When Ag2HgGeSOTe2 (P1) (+1% biaxial strain in the (001) plane) is calculated with r2SCAN meta-GGA (remark: doubtful: it relaxed to a cell whose proportions differ from the given one's by over 8%), the volume per atom is 24.5 A^3/atom.
When Sc4SnSb2Se (I-42m) is calculated with SCAN (remark: doubtful: it includes the strain energy of another functional's geometry), the formation energy per atom is -0.62 eV/atom.
When MnAgIn2Te4 (I-42m) (under biaxial strain of -1.5% in the (001) plane) is calculated with r2SCAN meta-GGA, the magnetic moment per atom is 0.52 Bohr magnetons per atom.
When La2AgSi (Fm-3m) is calculated with DFT (PBEsol), the formation energy per atom is -0.43 eV/atom.
When RbBeAs (P63/mmc) is calculated with DFT (PBEsol), the B0 is 41 GPa.
We ran vdW-DF2 on Fe2PbSi (P4/mmm) and found that its DOS near EF (about ±0.2 eV) is 0.747 states/eV per atom, its mean carrier speed at the Fermi energy is 3.375 10⁵ m/s, its electron spin polarization in an energy window around EF is -46.92 % and its largest atomic spin magnetic moment is 1.786 Bohr magnetons.
When Sc2OIBr (C2/m) (lattice parameters set to Y2OIBr values) is calculated with HSE06+D3(BJ), the calculated lowest direct band-gap energy E_dir is 0.483 eV.
When Ta4WSe10 (R3m) is calculated with rVV10, the volume per atom is 22.5 A^3/atom.
We ran PET-OMat-S (machine-learned potential) on AgPd7Al8 (Cm) and found that its formation energy per atom is -0.65 eV/atom.
When ordered Mg0.25Hg0.75Te (P-43m) is calculated with r2SCAN0, the calculated band-gap energy is 1.52 eV.
When Pb3MgSe4 (I4/mmm) is calculated with GW (G₀W₀@r2SCAN), the calculated band-gap energy is 1.01 eV.
When C8H18N2Se4 (C2/m) is calculated with HSE06+D3, the first-shell ⟨d⟩ at the Se site is 1.824 angstrom.
When Rb3NiH6 (Fm-3m) is calculated with HSE06 hybrid DFT, the B0 is 18 GPa.
We ran PET-MAD-S 1.6+D3(BJ) (machine-learned potential) on NaLi2AgI4 (I-4) and found that its volume per atom is 34.6 A^3/atom.
We ran PET-OMat-S (machine-learned potential) on Ta2VN3 (P-6) and found that its formation energy per atom is -1.07 eV/atom.
When TiRuAs (P-62m) is calculated with r2SCAN meta-GGA, the volume per atom is 14.9 A^3/atom.